Simulation summary

gaseous GaMe2(iPr-amd)⁺, doublet, cation of: (N,N'-diisopropylacetamidinato)dimethylgallium; ωB97X-D3(BJ); Hirshfeld atomic charge of Ga: 0.50 e; Hirshfeld group charge of each methyl ligand: -0.11 e; Hirshfeld charge on the N,N'-di-iso-propylacetamidinate: 0.72 e; net Hirshfeld spin population at the Ga site: 0.01; Hirshfeld spin population on each methyl ligand: 0; Hirshfeld spin population on the N,N'-diisopropylacetamidinato ligand: 0.99